DFT results

HISS run on copper gallium telluride CuGa2Te4 in No. 40 finished: density of states within about 0.4 eV of the Fermi level = 0.320 states/eV per atom
r2SCAN+rVV10 run on cesium nickel rhodium sulfide Cs2NiRhS4 in No. 13, -1% uniaxial strain parallel to [010] finished: density of states within about 0.4 eV of the Fermi level = 0.286 states/eV per atom, spin polarisation near the Fermi level = 92.32 %, largest spin moment on one atom = 0.956 μB